DFT results

Crystal, Symmetry, System, Theory, Lattice constant c [Å], Density [g/cm³], Mean distance to the nearest neighbour [Å], Shortest distance from Cd to its first shell of neighbours [Å], Longest distance from Cd to its first shell of neighbours [Å], Mean transverse strain [%]
ordered Cd0.5Hg0.5O, P4/mmm, +0.75% uniaxial strain along [100], DFT (PBEsol), 4.755, 10.46, 2.377, 2.377, 2.400, -0.294